Compound	Symmetry	Theory	Remark	Result
skutterudite IrSb3	-	r2SCAN	without LO-TO splitting	ω_max(Γ) 210 cm^-1
AuAg4	R-3m	PET-OMAD-S (machine-learned potential)	-	bulk modulus 123 GPa